Computed values

- Ge(110) whose top-layer Ge atoms each carry one H, removal of one surface atom as GeH(g), cell area 1.36 nm²: rev-vdW-DF2//r²SCAN+rVV10 (remark: not checked against measurements; an upper bound) removal energy (at the easiest site found, with any ligands taken from the surface) 4.51 eV
- initially unpassivated InP(110) with bromine adsorbed to an areal density of 4.1 atoms/nm², removal of one surface atom as PBr3(g), cell area 1.47 nm²: r²SCAN+rVV10 (remark: not checked against measurements; a rebuilt layer, which a real surface needn't reach; an upper bound) removal energy (at the easiest site found, with any ligands taken from the surface) 6.63 eV